First-principles data

When double perovskite bismuth iron chromium oxide is calculated with HSE06 hybrid DFT, the electronic permittivity is 6.28, the refractive index is 2.50, the birefringence is 0.095, the reflectance below the gap is 0.184 and the electronic polarisability is 18.7 Å³ per formula unit.
When hole transport in NdB₃O₆ (neodymium metaborate) [#15] is calculated with r2SCAN + spin-orbit coupling, the Seebeck coefficient at 600 K (doping 1e+18 per cm³) is 756 μV/K, the Seebeck coefficient at 600 K (doping 1e+19 per cm³) is 558 μV/K, the Seebeck coefficient at 600 K (doping 1e+20 per cm³) is 361 μV/K and the Seebeck coefficient at 600 K (doping 1e+21 per cm³) is 172 μV/K.
When orthorhombic bismuth chromite is calculated with r2SCAN+U, the highest phonon frequency is 671 cm-1.
We ran r2SCAN+rVV10 on ordered Ba₀.₅Sr₀.₅Te [#166] and found that its mean on site force constant (Ba) is 63 N/m, its mean on site force constant (Sr) is 58 N/m and its mean on site force constant (Te) is 61 N/m.
When hole transport in ordered GaSb₀.₅P₀.₅ [#122] is calculated with HSE06 + spin-orbit coupling, the Seebeck coefficient at 600 K (doping 1e+18 per cm³) is 535 μV/K, the Seebeck coefficient at 600 K (doping 1e+19 per cm³) is 342 μV/K, the Seebeck coefficient at 600 K (doping 1e+20 per cm³) is 177 μV/K and the Seebeck coefficient at 600 K (doping 1e+21 per cm³) is 71 μV/K.
We ran r2SCAN + spin-orbit coupling on hole transport in irarsite (IrAsS) [#198] and found that its Seebeck coefficient at 600 K (doping 1e+18 per cm³) is 708 μV/K, its Seebeck coefficient at 600 K (doping 1e+19 per cm³) is 510 μV/K, its Seebeck coefficient at 600 K (doping 1e+20 per cm³) is 317 μV/K and its Seebeck coefficient at 600 K (doping 1e+21 per cm³) is 153 μV/K.
We ran r2SCAN meta-GGA on Ca₃La₂Ir₃O₁₄ [#12] (remark: has imaginary modes) and found that its most imaginary phonon frequency is -66 cm-1.
We ran r2SCAN meta-GGA on Sc₃InS₆ [#146] and found that its energy above hull is 45 meV/atom, its cohesive energy is 5.02 eV/atom and its density is 3.42 g/cm³.
We ran r2SCAN + spin-orbit coupling on mobile electrons in SrV₂O₆ (strontium metavanadate) [#62] (remark: The electrons are so heavy that they may hop rather than move in bands, which the calculation assumes) and found that its highest power factor over relaxation time (300 K) is 15 ×10¹⁰ W/(m K² s), its highest power factor over relaxation time (600 K) is 24 ×10¹⁰ W/(m K² s) and its highest power factor over relaxation time (900 K) is 26 ×10¹⁰ W/(m K² s).
When ordered CdTe₀.₇₅Se₀.₂₅ [#215] is calculated with r2SCAN + spin-orbit coupling (remark: The undoped crystal's own electrons and holes change the coefficient by 10 μV/K or more up to 10¹⁸ per cm³ at 900 K, and the second set's often at heavier doping and lower temperature too. Those values hang on the gap, and on giving electrons and holes the same relaxation time. r2SCAN usually makes a gap too narrow. HSE06 gives these bands a gap of 1.17 eV), the undoped Seebeck coefficient with scattering by density of states (600 K) is -689 μV/K and the undoped Seebeck coefficient with scattering by density of states (900 K) is -455 μV/K.
We ran r2SCAN meta-GGA on In₄Sn₃O₁₂ [#1] and found that its percent change of axes for 1 percent of volume (a) is 0.24, its percent change of axes for 1 percent of volume (b) is 0.36 and its percent change of axes for 1 percent of volume (c) is 0.41.
We ran r2SCAN and PBEsol+U on Ba₂Ag₂CoO₂Se₂ [#139] and found that its highest polar longitudinal frequency is 394 cm-1.
We ran HSE06 + spin-orbit coupling on AuScSnTe₃ [#11] and found that its undoped carriers of each sign (300 K) is 6.4e+14 per cm³, its undoped carriers of each sign (600 K) is 4.2e+17 per cm³ and its undoped carriers of each sign (900 K) is 5.3e+18 per cm³.
We ran r2SCAN+rVV10 on InAlSe2 [I4/mcm] (remark: without LO-TO splitting) and found that its highest zone-center phonon frequency is 440 cm-1.
When NaInP₂O₇ [#14] is calculated with r2SCAN meta-GGA, the strongest infrared line is 1112 cm-1, the strongest infrared line's intensity is 1392 km/mol, the total infrared intensity is 7226 km/mol and the highest polar longitudinal frequency is 1268 cm-1.
We ran r2SCAN meta-GGA on InTaO₄ (indium orthotantalate) [#30] and found that its largest longitudinal e is 2.05 C/m², its largest longitudinal d is 11.7 pC/N, its largest shear d is 27.1 pC/N, its size of hydrostatic d is 3.7 pC/N, its largest longitudinal g is 57.1 mV m/N and its largest thickness coupling k2 is 7.7 %.
When Ti(PO₄)F [#15] is calculated with r2SCAN meta-GGA, the mean on site force constant (Ti) is 395 N/m, the mean on site force constant (P) is 963 N/m, the mean on site force constant (O) is 352 N/m and the mean on site force constant (F) is 130 N/m.
We ran r2SCAN meta-GGA on Y4O4S3 [Amm2] and found that its mean on site force constant (Y) is 217 N/m, its mean on site force constant (O) is 186 N/m and its mean on site force constant (S) is 108 N/m.
When Sr₃MgPtO₆ [#167] is calculated with r2SCAN meta-GGA, the highest polar longitudinal frequency is 658 cm-1.
We ran HSE06 + spin-orbit coupling on SrPtGe [P213] and found that its undoped Seebeck coefficient (300 K) is 6 μV/K, its undoped Seebeck coefficient (600 K) is 13 μV/K and its undoped Seebeck coefficient (900 K) is 20 μV/K.
We ran PBEsol + spin-orbit coupling on HfRh₃Zn₂ [#164] and found that its electron phonon coupling lambda is 0.13, its three lowest branches share of lambda is 30 %, its superconducting temperature is 0.00 K, its superconducting temperature anisotropic is 0.00 K, its Sommerfeld coefficient with phonon enhancement is 4.9 mJ/(K² mol of formula units) and its states of both spins at Fermi level is 0.30 per eV per atom.
When RbW₃Cl₉ [#147] is calculated with r2SCAN+U, the mean phonon frequency (Rb) is 52 cm-1, the mean phonon frequency (W) is 127 cm-1 and the mean phonon frequency (Cl) is 203 cm-1.
We ran r2SCAN meta-GGA on post-perovskite magnesium metagermanate and found that its rms displacement at 298 K (Mg, a) is 0.074 Å, its rms displacement at 298 K (Mg, b) is 0.074 Å, its rms displacement at 298 K (Mg, c) is 0.157 Å, its rms displacement at 298 K (Ge, a) is 0.054 Å, its rms displacement at 298 K (Ge, b) is 0.059 Å and its rms displacement at 298 K (Ge, c) is 0.056 Å.
When Ba₂Zn₇F₁₈ [#2] is calculated with r2SCAN meta-GGA, the vibrational free energy (50 K) is 45 meV/atom, the vibrational free energy (100 K) is 42 meV/atom, the vibrational free energy (200 K) is 29 meV/atom, the vibrational free energy (298 K) is 6 meV/atom, the vibrational free energy (600 K) is -105 meV/atom and the vibrational free energy (1000 K) is -311 meV/atom.